DFT results

non-crystalline In–Ga–Zn oxide with [In]:[Ga]:[Zn] = 2:1:2, O atom (bonded to 1 In, 1 Ga and 1 Zn; 3.28 Å from the defect) at an O vacancy holding one H (charge +1; as H on metal; the missing O was bonded to 3 In and 1 Ga; nearest metals Ga at 1.8 Å, In at 2.4 Å, In at 2.5 Å, In at 2.5 Å and Ga at 3.6 Å) by r2SCAN (remark: not checked against measurements; a learned potential made the glass; without the cell's charged background, about 0.2 eV higher per unit of positive charge; with the core hole its sign may differ) -> initial-state O 1s binding-energy shift (relative to its element's mean in the defect-free film) -0.34 eV, initial-state O 1s binding-energy shift (relative to the same atom without the defect) 0.19 eV